DFT results

formula; space group; expt.; functional; formation energy [eV per atom]
La2NiS; R-3m; -; r2SCAN+rVV10; -1.22
hexagonal barium titanium oxide; -; BaTiO3 (P4mm): formation enthalpy -1647 kJ/mol, or -3.414 eV/atom (298 K); r2SCAN+rVV10; -3.49
SnBaSb2; P2_1/m, no. 11; -; r2SCAN+rVV10; -0.67
Ca6GeO8; Fm-3m, no. 225; -; HSE06 hybrid DFT; -2.77
V4NaO8; Cm, no. 8; -; HSE06 hybrid DFT; -2.55
Rh4Mn3LaO12; R-3, no. 148; -; HSE06 hybrid DFT; -1.66
Al8PdSc2; P4/mmm, no. 123; -; r2SCAN meta-GGA; -0.53
WIr2Zn; Pmm2; -; r2SCAN meta-GGA; -0.12
DyP; Fm-3m; -; DFT (PBEsol); -1.66
CoMn8; I4/mmm, no. 139; -; r2SCAN meta-GGA; -0.07
CuPdF4; C2/m; -; r2SCAN meta-GGA; -1.62
Al4Rh5Fe; P4/mmm, no. 123; -; r2SCAN meta-GGA; -0.98